compound	theory	remark	log10(k∞,max/s⁻¹) at 200 °C	log10(k∞,max/s⁻¹) at 300 °C	log10(k∞,max/s⁻¹) at 400 °C
gas-phase reaction [ZnClI]2 → 2 ZnClI	a collision-limit estimate on CCSD(T)//PBE0-D3(BJ)	not checked against measurements	6.9	8.7	10.0
gas-phase reaction TeCl(OiPr) → TeCl + OiPr	a collision-limit estimate on ωB97M-V//PBE0-D3(BJ)	not checked against measurements; spin-orbit coupling is treated only roughly	-6.1	-1.8	1.2
gas-phase reaction Zr(vinyl)4 → Zr(vinyl)3 + vinyl	a collision-limit estimate on CCSD(T)//PBE0-D3(BJ)	not checked against measurements	-15.9	-9.8	-5.5
gas-phase reaction Mg(NH2)2 → Mg(NH2) + NH2	a collision-limit estimate on CCSD(T)//PBE0-D3(BJ)	not checked against measurements	-21.1	-14.4	-9.7
gas-phase reaction [AlH2(vinyl)]2 → 2 AlH2(vinyl)	a collision-limit estimate on ωB97M-V//PBE0-D3(BJ)	not checked against measurements	4.9	7.5	9.2
gas-phase reaction NbF5(NMe3) → NbF5 + NMe3	a collision-limit estimate on PBE0-D3(BJ)	not checked against measurements	5.6	7.7	9.2
the gas-phase reaction SnH2(OMe2) → SnH2 + Me2O	a collision-limit estimate on CCSD(T)//PBE0-D3(BJ)	not checked against measurements	9.6	10.8	11.6
gas-phase reaction FeI → Fe + I	a collision-limit estimate on PBE0-D3(BJ)	not checked against measurements; a ground state's spin is unsure	-10.1	-5.8	-2.8
the gas-phase reaction Ta(O)Me3 → Ta(O)Me2 + Me	a collision-limit estimate on PBE0-D3(BJ)	not checked against measurements	-18.4	-12.0	-7.5
gas-phase reaction HfCp2Me2 → HfCp2Me + Me	a collision-limit estimate on CCSD(T)//PBE0-D3(BJ)	not checked against measurements	-12.1	-6.7	-3.0
the gas-phase reaction TiF2Cl2 → TiFCl2 + F	a collision-limit estimate on r2SCAN-D4//PBE0-D3(BJ)	not checked against measurements	-44.9	-34.0	-26.4
gas-phase reaction WCl5(NH2) → WCl4(NH2) + Cl	a collision-limit estimate on r2SCAN-D4//PBE0-D3(BJ)	not checked against measurements	-6.5	-2.4	0.5
gas-phase reaction PF2 → PF + F	a collision-limit estimate on r2SCAN-D4//PBE0-D3(BJ)	not checked against measurements	-38.4	-28.9	-22.2
gas-phase reaction Ge(OSiMe3)4 → Ge(OSiMe3)3 + OSiMe3	a collision-limit estimate on r2SCAN-D4//PBE0-D3(BJ)	not checked against measurements	-28.0	-19.5	-13.5
the gas-phase reaction GeBr2 → GeBr + Br	a collision-limit estimate on CCSD(T)//PBE0-D3(BJ)	not checked against measurements	-20.4	-14.1	-9.7
gas-phase reaction CuCp2 → CuCp + Cp	a collision-limit estimate on r2SCAN-D4//PBE0-D3(BJ)	not checked against measurements	-8.3	-3.7	-0.4